Simulation summary

| compound | space group | case | theory | remark | result |
|---|---|---|---|---|---|
| CoCrPd6 | P4/mmm | - | PBEsol | not the ground state | total magnetic moment per atom 0.74 μB per atom |
| Li2PtH6 | Fm-3m | - | r2SCAN | - | formation energy -0.43 eV per atom |
| Li2CuAsS4 | Pc | - | PET-MAD-S 1.6 (machine-learned potential) | - | incompressibility 43 GPa |
| Mn3Ni | Pm-3n | - | PET-OMat-S (machine-learned potential) | - | polycrystalline longitudinal elastic wave velocity v_l 5.274 km/s; polycrystalline transverse sound velocity 3.189 km/s; Debye temperature from elastic wave velocities 474.2 K |
| AgTaO3 | C2/m | - | TM | - | median photon energy of the optical transitions 6.699 eV |
| S5TeTiW2 | Cm | under biaxial strain of +1% in the (001) plane | HSE06+D3 | - | volume 20.1 Å3/atom |
| AlGa3NSb3 | R3m | - | SevenNet-l3i5 (machine-learned potential) | - | lowest q = 0 optical phonon frequency ν_opt (minus sign if imaginary) -157.6 cm^-1 |
| CrNi6Sb | P4/mmm | +1.6% [110] uniaxial strain | PBEsol | - | total magnetic moment per atom 0.30 μB per atom |